First-principles data

Q: What does DFT-PBEsol give for the band of the Si-O stretch of OH bonded to Si (the 3rd highest in wavenumber of 3 such; one mode per cell) at the reacting site after the step O-H* + Si(nPr)(OMe)3 → O-Si(OMe)3* + C3H8 on α-cristobalite SiO2(101) with 4.9 single silanols per nm² (1.6 nm² cell) (remark: the product may have lower forms)?
A: The mean length of the stretching bonds is 1.641 Å.

Task: estimate the r2SCAN+rVV10 result for the band of the Al-O stretch of O bonded to Al and Mo (the higher in wavenumber of 2 such; one mode per cell) at the reacting site after the step MoO2Cl2 → MoO2Cl* + Cl* on pristine Al(111) slab (1.1 nm² cell) (remark: the product may have lower forms).
Answer: mean length of the stretching bonds 1.785 Å and Cartesian force constant between the bond's two atoms (along the bond) 13.1 eV/Å²

Q: What does r2SCAN+rVV10 give for the band of the Ir-O stretch of O bonded to Ir and Ru (2 modes per cell) at the reacting site after the step RuO4 → RuO3* + O* on pristine Ir(111) slab (1.0 nm² cell) (remark: the product may have lower forms)?
A: The mean length of the stretching bonds is 1.999 Å and the Cartesian force constant between the bond's two atoms (along the bond) is 9.5 eV/Å².

Q: What does r2SCAN+rVV10 give for the band of the C-H stretch of CH3 bonded to C (the lower in wavenumber of 2 such; one mode per cell) at the reacting site before the step Et* → CH2=CH2* + H* (earlier: Et is adsorbed alone) on pristine Mo(110) slab (1.1 nm² cell)?
A: The mean length of the stretching bonds is 1.155 Å and the Cartesian force constant between the bond's two atoms (along the bond) is 15.9 eV/Å².

Q: What does r2SCAN+rVV10 give for the band of the antisymmetric Ru-O stretch of O bonded to three Ru (2 modes per cell) at the reacting site after the step OMe* → O* + CH3* (earlier: OMe is adsorbed alone) on pristine Ru(0001) slab (1.0 nm² cell) (remark: the product may have lower forms)?
A: The mean length of the stretching bonds is 1.993 Å and the Cartesian force constant between the bond's two atoms (along the bond) is 9.4 eV/Å².

Task: estimate the r2SCAN+rVV10 result for the band of the symmetric Zr-O stretch of OH bonded to Hf and two Zr (one mode per cell) at the reacting site after the step O-H* + HfCl4 → O-HfCl3* + HCl on hydroxylated m-ZrO$_{2}$(001) with 7.5 bridging OH/nm² (1.1 nm² cell) (remark: the product may have lower forms).
Answer: mean length of the stretching bonds 2.267 Å and Cartesian force constant between the bond's two atoms (along the bond) 2.9 eV/Å²

Q: What does r2SCAN+rVV10 give for the band of the Al-O stretch of O bonded to Al, Ga and In (mixed with the In-O stretch of O bonded to Al, Ga and In; the lower in wavenumber of 2 such; one mode per cell) at the reacting site after the step O-H* + O-AlMe2* → (O)2AlMe* + CH4 (earlier: AlMe3 monomer binds at O-H and loses Me as CH4) on OH-terminated amorphous InGaZnO$_{4}$ (6.9 OH nm⁻²) (1.2 nm² cell) (remark: one small patch, and a learned potential made the glass; the product may have lower forms)?
A: The mean length of the stretching bonds is 1.828 Å.

Q: What does DFT-PBEsol give for the band of the antisymmetric Hf-O stretch of O bonded to two Al and Hf (mixed with the skeletal bend at Al bonded to six O; one mode per cell) at the reacting site before the step O-H* + (O)2HfCl2* → (O)3HfCl* + HCl (earlier: HfCl4 binds at O-H and loses Cl as HCl, then the grafted group loses Cl as HCl to another O-H) on hydroxylated α-Al$_{2}$O$_{3}$(0001) with a bridging OH density of 15.3 nm⁻² (1.4 nm² cell)?
A: The mean length of the stretching bonds is 1.923 Å.

Q: What does r2SCAN+rVV10 give for the band of the antisymmetric C-H stretch of CH3 bonded to Si (the highest in wavenumber of 3 such; 2 modes per cell) at the reacting site after the step SiMe3(NMe2) → SiMe3* + NMe2* on bare (10-10) facet of GaN (1.0 nm² cell) (remark: the product may have lower forms)?
A: The mean length of the stretching bonds is 1.089 Å and the Cartesian force constant between the bond's two atoms (along the bond) is 31.2 eV/Å².

Task: estimate the r2SCAN+rVV10 result for the band of the Si-O stretch of OH bonded to Si (the lower in wavenumber of 2 such; 6 modes per cell) at the reacting site before the step O-H* + Hf(NMe2)4 → O-Hf(NMe2)3* + HNMe2 on 4H-SiC(0001):OH (1 OH per top Si) (1.0 nm² cell) (remark: an idealized termination).
Answer: mean length of the stretching bonds 1.654 Å and Cartesian force constant between the bond's two atoms (along the bond) 23.4 eV/Å²

Q: What does r2SCAN+rVV10 give for the band of the C-C stretch of CH3 bonded to C (mixed with the N-C stretch of CH2 bonded to C and N; N-C stretch of CH3 bonded to N; the 2nd highest in wavenumber of 3 such; one mode per cell) at the reacting site after the step Hf(NEtMe)4 → Hf(NEtMe)3* + NEtMe* on bare Si(100), with buckled dimers (p(2×2)) (1.2 nm² cell) (remark: the product may have lower forms)?
A: The mean length of the stretching bonds is 1.523 Å, the Cartesian force constant between the bond's two atoms (along the bond) is 17.7 eV/Å² and the share of the named motion in the band is 35 %.

Task: estimate the r2SCAN+rVV10 result for the band of the Ge-P stretch of PH2 bonded to Ge (one mode per cell) at the reacting site after the step PH3(g) → PH2* + H* (at two bonded surface atoms (bare Ge and bare Ge)) on otherwise H-passivated (110) surface of Ge (1.4 nm² cell) (remark: the product may have lower forms).
Answer: mean length of the stretching bonds 2.344 Å and Cartesian force constant between the bond's two atoms (along the bond) 8.1 eV/Å²

Task: estimate the r2SCAN+rVV10 result for the band of the S-H stretch of weakly hydrogen-bonded SH2 bonded to Zn (the 2nd highest in wavenumber of 3 such; one mode per cell) at the reacting site before the step S-H* + SiMe3(NMe2) → S-SiMe3* + HNMe2 on zinc-blende ZnS(110), with one H2S for each top Zn, a third of them split into SH and H (1.2 nm² cell).
Answer: mean length of the stretching bonds 1.364 Å, Cartesian force constant between the bond's two atoms (along the bond) 20.9 eV/Å² and hydrogen-bond length from H to S 2.41 Å

Task: estimate the rev-vdW-DF2 result for the band of the C-C stretch of CH bonded to two C and W (the 2nd highest in wavenumber of 3 such; one mode per cell) at the reacting site after the step aniline → NHPh* + H* (aniline dissociates at a bond to H) on pristine W(110) slab (1.1 nm² cell) (remark: the product may have lower forms).
Answer: mean length of the stretching bonds 1.463 Å

Q: What does r2SCAN+rVV10 give for the band of the C-H stretch of CH3 bonded to N (the higher in wavenumber of 2 such; one mode per cell) at the reacting site after the step SiMe3(NMe2) → SiMe3* + NMe2* on pristine (0001) face of beta-Si$_{3}$N$_{4}$ (1.5 nm² cell) (remark: the product may have lower forms)?
A: The mean length of the stretching bonds is 1.094 Å and the Cartesian force constant between the bond's two atoms (along the bond) is 29.2 eV/Å².

Task: estimate the DFT-PBEsol result for the band of the symmetric Hf-O stretch of O bonded to two Hf (one mode per cell) at the reacting site after the step O-H* + O-HfCl3* → (O)2HfCl2* + HCl (earlier: HfCl4 binds at O-H and loses Cl as HCl) on OH-terminated amorphous HfO$_{2}$ (6.7 OH nm⁻²) (1.2 nm² cell) (remark: one small patch, and a learned potential made the glass; the product may have lower forms).
Answer: mean length of the stretching bonds 1.961 Å

Q: What does rev-vdW-DF2 give for the band of the symmetric B-H stretch of BH2 bonded to Si (one mode per cell) at the reacting site after the step BH3(g) → BH2* + H* (at the two atoms of one dimer (bare Si and bare Si)) on clean Si$_{0.5}$Ge$_{0.5}$(001)-2×1 (2.5 nm² cell) (remark: the product may have lower forms)?
A: The mean length of the stretching bonds is 1.202 Å.

Task: estimate the r2SCAN+rVV10 result for the band of the Hf-O stretch of O bonded to Hf and two La (one mode per cell) at the reacting site after the step HfCl4 → HfCl3* + Cl* on clean h-La$_{2}$O$_{3}$(0001) surface (1.2 nm² cell) (remark: other bonds also changed, which the equation doesn't show; the product may have lower forms).
Answer: mean length of the stretching bonds 1.911 Å, Cartesian force constant between the bond's two atoms (along the bond) 22.6 eV/Å² and share of the named motion in the band 79 %